Simulation summary

Task: estimate the r2SCAN meta-GGA result for CaNi5 (space group P6/mmm).
Answer: shear modulus G 72 GPa and Young's modulus E 184 GPa